According to ωB97M-V/SMD//B3LYP-D4, the third transition state in the aqueous oxidation of the Si-B bond of SiH2(OH)-BH3⁻ (a cluster model of boron-doped silicon) by H2SO5 (3 further explicit waters, etchant at 1 mol/L, its parts already together, multistep oxidation; at this point: H transfer) has a Wiberg bond index of the Si–B bond to the leaving group of 0.35, an IAO-derived charge of the silicon center of 1.24 e and a partial charge on the leaving boron from intrinsic atomic orbital analysis of -0.35 e.